{"formula": "Ni3InSn2", "sg": "P6/mmm, No. 191", "case": "neutral In vacancy, 36-atom supercell", "xc": "r²SCAN+SOC", "density of states within about 0.4 eV of the Fermi energy [states/eV per atom]": 0.465}
{"formula": "AuCu3-type UPb3", "sg": "Pm-3m", "case": "Al substituting for Pb, 1 in 24", "xc": "DFT (PBEsol)", "remark": "not the ground state", "density of states within about 0.4 eV of the Fermi energy [states/eV per atom]": 1.976, "spin polarization P close to the Fermi level [%]": 62.88, "net magnetic moment of the simulation cell (spin only) [μB]": 19.82, "largest single-site spin moment (m_max) [μB]": 2.286}
{"formula": "WP2 (tungsten diphosphide)", "sg": "C2/m, No. 12", "case": "neutral C interstitial, 36-atom supercell", "xc": "DFT (r2SCAN)", "density of states within about 0.4 eV of the Fermi energy [states/eV per atom]": 0.272}
{"formula": "InGa2", "sg": "Fd-3m, No. 227", "xc": "AM05", "remark": "doubtful", "density of states within about 0.4 eV of the Fermi energy [states/eV per atom]": 0.476}
{"formula": "GeSi12C3", "sg": "P1, No. 1", "xc": "DFT (PBEsol)", "remark": "doubtful: it relaxed to a cell whose proportions differ from the given one's by over 8%", "density of states within about 0.4 eV of the Fermi energy [states/eV per atom]": 0.147}
{"formula": "NbW7", "sg": "P4/mmm, No. 123", "case": "Ti replacing W (site 4 of 4), site fraction 1/28", "xc": "hybrid DFT (HSE06)", "density of states within about 0.4 eV of the Fermi energy [states/eV per atom]": 0.321}
{"formula": "Sc4Ru7Ge6", "sg": "Im-3m, No. 229", "xc": "DFT (LDA)", "density of states within about 0.4 eV of the Fermi energy [states/eV per atom]": 0.766}
{"formula": "CsTcF6", "sg": "R-3m, No. 166", "xc": "HLE17", "remark": "doubtful: the average over energy may be far from the value at the Fermi level itself, and can even change the other way", "density of states within about 0.4 eV of the Fermi energy [states/eV per atom]": 1.050}
{"formula": "Zr8In2C3N3", "sg": "P-3m1, No. 164", "case": "neutral C vacancy (site 1 of 2), 48-atom supercell", "xc": "HISS", "density of states within about 0.4 eV of the Fermi energy [states/eV per atom]": 0.256}
{"formula": "ZrNb2Si2C5", "sg": "P3m1, No. 156", "xc": "hybrid DFT (HSE06)", "density of states within about 0.4 eV of the Fermi energy [states/eV per atom]": 0.226}
{"formula": "C15 ZrMo2", "sg": "Fd-3m, No. 227", "xc": "DFT (r2SCAN)", "density of states within about 0.4 eV of the Fermi energy [states/eV per atom]": 0.570}
{"formula": "Cr3Mo3Ge2", "sg": "R32, No. 155", "xc": "DFT (r2SCAN)", "density of states within about 0.4 eV of the Fermi energy [states/eV per atom]": 0.656}
{"formula": "Hf2Si (dihafnium silicide)", "sg": "I4/mcm, No. 140", "case": "Sc replacing Hf, site fraction 1/16", "xc": "r²SCAN+D3(BJ)+SOC", "density of states within about 0.4 eV of the Fermi energy [states/eV per atom]": 0.472}
{"formula": "RuSn2", "sg": "I4/mcm, No. 140", "case": "W replacing Sn, doped with 25% tungsten", "xc": "DFT (LDA)", "density of states within about 0.4 eV of the Fermi energy [states/eV per atom]": 0.590}
{"formula": "Au4Ag5InSn2", "sg": "P3m1, No. 156", "case": "neutral Au vacancy (site 1 of 4), 48-atom supercell", "xc": "MS-PBEl", "density of states within about 0.4 eV of the Fermi energy [states/eV per atom]": 0.311}
{"formula": "ZnNbF6", "sg": "Immm", "xc": "BEEF-vdW", "remark": "doubtful: the average over energy may be far from the value at the Fermi level itself, and can even change the other way", "density of states within about 0.4 eV of the Fermi energy [states/eV per atom]": 1.024}
{"formula": "TiRu5Si4", "sg": "P4/mmm, No. 123", "case": "As replacing Si (site 2 of 2), site fraction 1/16", "xc": "DFT (PBEsol)", "density of states within about 0.4 eV of the Fermi energy [states/eV per atom]": 0.278}
{"formula": "Ta5In", "sg": "C2/m, No. 12", "xc": "DFT (PBEsol)", "density of states within about 0.4 eV of the Fermi energy [states/eV per atom]": 0.855}
{"formula": "W2TiMoSi4", "sg": "Pmm2, No. 25", "case": "neutral Ti vacancy (next to 6 Si, 2 Ti and 4 W), 32-atom supercell", "xc": "BEEF-vdW", "density of states within about 0.4 eV of the Fermi energy [states/eV per atom]": 0.487}
{"formula": "NpRh2Ge2", "sg": "I4/mmm", "case": "Si substituting for Ge, 25% Si", "xc": "r²SCAN+SOC", "density of states within about 0.4 eV of the Fermi energy [states/eV per atom]": 0.743, "net magnetic moment of the simulation cell (spin only) [μB]": 8.139, "largest single-site spin moment (m_max) [μB]": 3.686, "largest absolute orbital contribution to an atom's magnetic moment [μB]": 1.638}
{"formula": "CrRh7", "sg": "Fm-3m", "xc": "BEEF-vdW", "density of states within about 0.4 eV of the Fermi energy [states/eV per atom]": 1.216, "spin polarization P close to the Fermi level [%]": 15.85, "largest single-site spin moment (m_max) [μB]": 2.388}
{"formula": "Y6SbTe3S2", "sg": "C2/m", "xc": "DFT (r2SCAN)", "density of states within about 0.4 eV of the Fermi energy [states/eV per atom]": 0.405}
{"formula": "D019 Ti3Sn", "sg": "P63/mmc", "case": "Li substituting for Sn, 1 in 6", "xc": "DFT (r2SCAN)", "density of states within about 0.4 eV of the Fermi energy [states/eV per atom]": 1.053}
{"formula": "In4HgSeTe2", "sg": "P2/m", "xc": "optB86b-vdW", "density of states within about 0.4 eV of the Fermi energy [states/eV per atom]": 0.389}